{"compound": "MgTiRh", "space_group": "P4/nmm", "method": "r²SCAN", "heat of formation [eV/atom]": -0.60}
{"compound": "Y2RuSn2", "space_group": "Ibam, No. 72", "method": "r²SCAN", "Fermi-level DOS including spin-orbit effects [per eV per atom]": 0.47}